Simulation summary

PET-MAD-S 1.6+D3(BJ) (machine-learned potential) predicts that orthorhombic ordered Al0.5In0.25Ga0.25N [Amm2] (remark: without LO-TO splitting) has an ω_max(Γ) of 757 cm-1. r2SCAN meta-GGA gives rhombohedral Lu2InSe (lutetium indium selenide) [R-3m] (on the lattice of Sc2InSe) a density of states within about 0.2 eV of the Fermi energy of 0.389 states/eV per atom, an average electron speed at the Fermi level of 5.846 10⁵ m/s, a ħω_p (directional average) of 4.305 eV, an ω_p (basal plane) of 4.370 eV, a Drude ħω_p (c-axis component) of 4.171 eV and a directionally averaged resistivity–mean free path product of 17.09 10⁻¹⁶ Ω m².